Calculated properties

hydroxylated monoclinic HfO2(-111), with 2.3 terminal OH and 2.3 bridging OH per nm², C atom (in C10H24N3W; bonded to N and 3 C; C-N 1.50 Å, C-C 1.53 to 1.54 Å) of the adsorbed product of the step O-H* + W(NtBu)2(NMe2)2 → O-W(NtBu)2(NMe2)* + HNMe2, coverage 0.76 per nm²
functional: r2SCAN ΔSCF on r2SCAN+rVV10 geometries
remark: not checked against measurements; the product may have lower forms
core-level C 1s binding-energy shift (relative to C bonded to N and 3 C in gaseous W(NtBu)2(NMe2)2): -0.41 eV
initial-state part of the C 1s shift (relative to C bonded to N and 3 C in gaseous W(NtBu)2(NMe2)2): 0.57 eV
final-state (screening) part of the C 1s shift (relative to C bonded to N and 3 C in gaseous W(NtBu)2(NMe2)2): -0.98 eV